Calculated properties

| Crystal | Space group | Theory | Result |
|---|---|---|---|
| ThIr3B2 | P6/mmm | r²SCAN | energy width of the hyperbolic regime 0.36 eV; C*_ab 7; L* 79; a* (+ red, − green) -1; b* 7; lowest of the three principal plasma energies 2.95 eV |
| cubic tantalum nitride | - | r²SCAN | energy width of the hyperbolic regime 0.00 eV; C*_ab 2; L* 96; a* (+ red, − green) 2; lowest of the three principal plasma energies 10.99 eV; fraction of incident solar radiation absorbed by a flat surface 7 % |
| Al3BaGe | I4mm | r²SCAN | energy width of the hyperbolic regime 0.00 eV; C*_ab 1; L* 81; a* (+ red, − green) 0.00; b* -1; lowest of the three principal plasma energies 3.40 eV |
| GaTl2NaSb2 | Ibam | r²SCAN+rVV10 | energy width of the hyperbolic regime 0.00 eV; C*_ab 3; L* 79; a* (+ red, − green) -1; b* -3; lowest of the three principal plasma energies 2.02 eV |